Calculated properties

We ran GGA-PBEsol on polar orthorhombic (Pca21) Hf0.5Zr0.5O2 with Sr on 3.12% of the cation sites and compensating vacancies on 1.56% of the O sites ((001) film at -1% biaxial strain, one quasi-random Zr16Hf15SrO63 cell, uniform polarization reversal with oxygen crossing the cation planes, through Pbcm) (remark: not checked against measurements) and found that its energy barrier for polarization reversal is 143.6 meV per formula unit, its total energy change on polarization reversal with the dopant configuration frozen is 0.6 meV per formula unit and its ferroelectric polarization Ps along c, half of the total reversal 2P_s is 64.5 μC cm⁻². When a freestanding (10-10)-oriented film of wurtzite ZnO (P63mc, 6 cation layers thick) (1 Ca_Zn in a bare 2×1 cell of 34 Å², dopants in the first subsurface cation layer) is calculated with r2SCAN on r2SCAN+rVV10 geometries (remark: the same calculation in r2SCAN+rVV10 missed its lab check), the segregation energy of calcium relative to the middle of the film, negative if favourable is 0.011 eV per Ca. We ran LAK on r2SCAN geometries on a Ga atom (bonded to 4 O; 3.80 Å from the defect) at an O vacancy (charge 0; the missing O was bonded to 2 Ga and 1 Zn; nearest metals Ga at 1.5 Å, Ga at 1.7 Å, Zn at 2.0 Å, Zn at 3.5 Å and Ga at 3.6 Å) in amorphous In-Ga-Zn-O (In:Ga:Zn = 1:1:2) (remark: such values missed their lab check; a learned potential made the glass) and found that its NQCC C_Q for Ga-71 is -9.5 MHz. We ran r²SCAN on a Si vacancy with added 4 H near the interface of SiO2 on Si0.75Ge0.25(110) strained to Si (2.9 Å into the Si0.75Ge0.25 from interface 1) (remark: one site in one model; this method missed its lab check) and found that its equilibrium Si-H bond length, charge state 0 is 1.474 angstrom, its harmonic Si-H stretch wavenumber, charge state 0 is 2271 cm⁻¹, its anharmonic Si–H stretch-mode frequency at charge state 0 is 2204 cm⁻¹, its harmonic ω(Si-D) at charge state 0 is 1634 cm⁻¹ and its Si-D stretch frequency including anharmonicity, defect charge 0 is 1599 cm⁻¹. When Ca on Ga's site next to Fe on Ga's site in wurtzite GaN (P63mc) (charge 0, spin 2, about Cs symmetry, nucleus: Fe with 4 N at 1.82 to 1.95 Å, part of the defect and with the most spin) is calculated with HSE, the integrated spin magnetization in the atom's Voronoi volume is 3.691 electrons, the l = 0 projected spin population in the atom's PAW sphere is 0.019 electrons, the l = 1 component of the spin population in the atom's PAW sphere is 0.077 electrons and the integrated d spin density inside the atomic PAW sphere is 3.517 electrons. We ran GGA-PBEsol on the band of the O-H stretch of OH bonded to Si (one mode per cell) at the reacting site after the step O-SiMe3* + AlCl3 → O-AlCl2* + SiMe3Cl (earlier: SiMe3(NMe2) binds at O-H and loses NMe2 as HNMe2) on α-cristobalite SiO2(101) with 4.9 single silanols per nm² (1.6 nm² cell) (remark: not checked against measurements; the product may have lower forms; rough, from few k-points) and found that its integrated IR absorption intensity per cell, summed over both in-plane polarisations is 240 km/mol. We ran HISS on a P-on-S substitution (PS) in zincblende ZnS (F-43m) (M_tot = 1 μ_B at q = 0, M_tot = 0 μ_B at q = -1) (remark: the carrier changes its orbital on the way; such barriers missed their lab check, and real ones can be far lower) and found that its classical electron trapping barrier from configuration-coordinate potential energy curves, defect charge 0 before capture is 1.31 eV, its Marcus barrier for electron capture in charge state 0 is 2.06 eV and its Marcus hole-capture barrier, q = -1 is 0.10 eV. When the band of the Si-H stretch of SiH bonded to three Si (one mode per cell) at the reacting site after the step N-H* + Hf(NEtMe)4 → N-Hf(NEtMe)3* + HNEtMe on Si(100)-(2×1), with one NH2 and one H on each dimer, and every NH2 on the same side of the row (1.2 nm² cell) is calculated with rev-vdW-DF2 (remark: not checked against measurements; the product may have lower forms), the surface-normal component of the infrared intensity per cell is 7.1 km/mol. We ran HSE on C on Sb's site in Al2SbAs (P-4m2) (an ordered alloy, with the pure elements as reservoirs) (remark: not checked against measurements) and found that its defect formation energy with EF halfway between the VBM and CBM is 1.50 eV, its equilibrium charge state for a mid-gap Fermi level is -1 e and its formation energy at the VBM for charge state -1 is 2.17 eV. We ran ωB97M-V/C-PCM//B3LYP-D4 on Si–Si bond cleavage in the silicon cluster model SiF3-SiH3 by OH⁻ in the presence of N(CH3)4⁺ in aqueous solution (3 extra explicit H2O, [preassociated etchant] = 1 M, associative mechanism) (remark: this method missed its lab check; the change with temperature is unreliable) and found that its lg(k/s⁻¹) per bond from Eyring theory at 80 °C and c(preassociated etchant) = 1 mol/L is 1.5. When Be on Al's site next to Y on Al's site in wurtzite AlN (P63mc) (charge -1, atom: N with 1 Be at 1.74 Å, 2 Al at 1.83 Å and 1 Y at 2.13 Å, 1.7 Å from the defect) is calculated with r²SCAN, the QTAIM atomic charge of N in the ground state is -2.27 e and the Δq_Bader(N) relative to the pristine bulk is 0.13 e. When an O atom (bonded to 1 Ga and 3 Zn; 2.73 Å from the defect) at an O vacancy (charge 0; the missing O was bonded to 1 Ga and 2 Zn; nearest metals Zn at 1.6 Å, Zn at 1.6 Å, Ga at 2.4 Å, Zn at 2.7 Å and Zn at 2.8 Å) in amorphous oxide of Ga and Zn in the atomic ratio 1:5 is calculated with r²SCAN (remark: not checked against measurements; a learned potential made the glass; with the core hole its sign may differ), the initial-state ΔBE(O 1s) vs. the O mean in the defect-free film is 0.07 eV and the O 1s binding energy shift in the initial-state approximation, relative to the same atom without the defect is 0.24 eV. We ran binary-encounter-Bethe (BEB) theory on G0W0 levels//ωB97X-D3(BJ) on gaseous ScH(OMe)2 (name: hydridodimethoxoscandium) (remark: not checked against measurements) and found that its Maxwellian EII rate coefficient at kT_e = 2 eV is 4.4e-16 m³/s, its Maxwellian EII rate coefficient at kT_e = 3 eV is 3.4e-15 m³/s, its Maxwellian EII rate coefficient at kT_e = 5 eV is 2e-14 m³/s and its Maxwellian EII rate coefficient at kT_e = 10 eV is 1e-13 m³/s. We ran PBEsol on HSE06 geometries on a Re-on-Al substitution (ReAl) in alpha-Al2O3 (R-3c) (charge +2, spin 1, about C1 symmetry, nucleus: O with 1 Re at 1.88 Å and 3 Al at 1.89 to 2.12 Å, 1.88 Å from the atom with the most spin) and found that its isotropic ¹⁷O hyperfine constant A_iso is 0.47 MHz, its uniaxial hyperfine constant b of the oxygen-17 nucleus (A∥ = a + 2b) is -5.79 MHz, its oxygen-17 quadrupole coupling constant (QCC) is -2.09 MHz and its integrated spin magnetization in the atom's Voronoi volume is 0.096 electrons. When the etch step (*Cl)2(*O)2(*OH)Zn → the surface without it + ZnCl2(g) (ZnCl2 leaving; once the site has reacted with 2 HCl) on bare wurtzite ZnO(10-10) (1.34 nm² cell) is calculated with r2SCAN+rVV10 (remark: the saddle covers only part of the step; the saddle may be that of another motion), the ZPE correction to the activation barrier is -0.01 eV. When a Zn atom (neighbours O at 1.95, 2.01, 2.18 and 2.44 Å; H at 1.63 Å; nearest metal Zn at 2.65 Å; 1.63 Å from the defect) at interstitial H (charge -1; as H on metal; nearest metals Zn at 1.6 Å, Zn at 1.7 Å, In at 2.8 Å, Zn at 2.8 Å and Zn at 3.3 Å) in amorphous oxide of In and Zn in the atomic ratio 1:2 is calculated with r²SCAN (remark: such values missed their lab check; a learned potential made the glass; usually not the lowest form at this charge), the ⁶⁷Zn quadrupolar coupling constant C_Q is 29.6 MHz and the ηQ is 0.65.